With DFT-PBEsol, we obtain for NiLaGe(100) (P4/nmm) (10.5-Å-thick slab) a density of electronic states g(E) within roughly 0.2 eV on either side of the Fermi level of 0.888 states/eV per atom.
With PBEsol+DMFT, we obtain for Mo2TiHfN4(010) (C2/m) (4.3-Å-thick slab) a maximum long-time d-shell magnetic moment in the paramagnetic phase of 0.261 Bohr magnetons, a maximum short-time (τ = 0) d-shell moment of 1.759 Bohr magnetons and a quasiparticle mass enhancement factor m*/mb of 1.260.
Calculations on a neutral As vacancy (4-fold site) in Y2Ni4CuAs3 (P-4m2) (30-atom cell, from the pure elements) with DFT-HSE06 (remark: doubtful: it includes the strain energy of another functional's geometry) yield a ΔEf of 3.84 eV.
With TM, we obtain for the (101) surface of Sc2HfIr3 (P4/mmm) (11.9 Å film) a work function of 3.66 eV.
With DFT-PBEsol, we obtain for the (001) surface of Co5Se8 (F-43m) (9.7 Å film) a theoretical VBM–CBM gap of 0.00 eV.
With MVS, we obtain for Ni4CaGe6(001) (I-42m) (8.7-Å-thick slab) a work function of 4.68 eV.
Calculations on Sb substituting for P (next to 4 In) in In7AlP2As6 (Pmm2) (1 in 4) with DFT (LDA) yield a theoretical energy gap between occupied and unoccupied states of 0.036 eV.
Calculations on Co2NbTi3 (P4/mmm) with MACE-MPA-0 (machine-learned potential) yield an isotropic shear modulus μ (Hill approximation) of 27.99 GPa, an aggregate Young's modulus Y (VRH) of 79.22 GPa, a C11 of 186.2 GPa, a C12 of 152.0 GPa, a C13 of 136.7 GPa and a C33 of 181.9 GPa.
Calculations on ZnBe2Se3(010) (Cc) (5.6-Å-thick slab) with DFT-r2SCAN yield an E_surf of 0.53 J/m^2.
With optPBE-vdW, we obtain for neutral V_{Te} (site 6 of 6) in Zn5Mg2STe6 (R3m) (42-atom supercell, referenced to the pure elements) (remark: doubtful: it includes the strain energy of another functional's geometry) a ΔEf of 2.76 eV.
With DFT (LDA), we obtain for In5PAs2Sb2(100) (Imm2) (6.6-Å-thick slab) an ionisation energy of 4.99 eV.
With MACE-MPA-0 (machine-learned potential), we obtain for Co substituting for Ta in A15 Ta3Au (Pm-3n) (1 in 24) an energy of substitution of 0.40 eV.